Calculated properties

Ti6CSe2 (C2/m), -1.2% biaxial strain in the (001) plane; r2SCAN; a-axis length: 10.09 angstrom; cell length b: 3.264 angstrom; lattice parameter c: 8.023 angstrom; mass per unit volume: 5.746 g/cm3; average nearest-neighbor distance: 2.316 angstrom; smallest first-neighbour distance of titanium: 2.132 angstrom